{"compound": "Pb3SnTe4", "space_group": "P4/mmm", "method": "r2SCAN+rVV10", "bulk modulus B [GPa]": 45}
{"compound": "MgNi₂O₁₂W₃", "space_group": "P2/c, No. 13", "method": "r2SCAN+U", "maximum on-site magnetic moment [Bohr magnetons]": 1.71, "magnetization [T]": 0.00, "energy change from FM to the most stable non-FM ordering [meV per magnetic atom]": -4}
{"compound": "inverse perovskite InLa₃N", "method": "r²SCAN", "modulus of rigidity [GPa]": 45, "Young modulus [GPa]": 112}
{"compound": "potassium hexaboride", "space_group": "Pm3̄m, No. 221", "method": "r2SCAN, from the optical spectrum", "plasma frequency ωp of the free electrons [eV]": 4.56}
{"compound": "As₃Ga₅Te₃", "space_group": "Pc, No. 7", "method": "HSE06 with spin-orbit coupling", "HSE06 band-gap energy (SOC included) [eV]": 0.27, "VBM spin splitting (HSE06) [meV]": 6, "linear-in-k spin-splitting parameter of the valence band edge from HSE06 [eV Å]": 0.43, "proportion of Rashba-type spin texture at the VB edge calculated with HSE06 [%]": 77, "HSE06 VB-edge uniaxial spin fraction [%]": 72, "HSE06 overall share of valence-band-edge spins along a single axis [%]": 51}
{"compound": "Ca2MgAl2Si3O12", "space_group": "P-1", "method": "r²SCAN", "volume [Å³ per atom]": 11}
{"compound": "Al₂SnTe", "space_group": "I4̄2d, No. 122", "method": "HSEsol", "volume [Å³ per atom]": 30}
{"compound": "PbSnO4", "space_group": "I-4", "method": "r²SCAN", "magnetic moment [μB/atom]": 0.0}